Calculated properties

Q: What does hybrid DFT (HSE06) give for YCu₅ in F4̄3m?
A: The density of states within about 0.2 eV of the Fermi level is 0.457 states/eV per atom.